DFT results

vdW-DF-cx predicts that ordered In0.5Ga0.5P0.25Sb0.75 [Amm2] has an energy of mixing from Ga4PSb3 and In4PSb3 in the Amm2 structure of 14.14 meV/atom.